PBEsol run on MgBeGe₂P₄ (I4̄) finished: wavenumber of the lowest-lying optical phonon at the Brillouin zone centre (negative if imaginary) = 109.0 cm-1
r2SCAN run on Ga₅AlN₆ (C222) finished: computed smallest valence-to-conduction band gap at the same k-point = 2.580 eV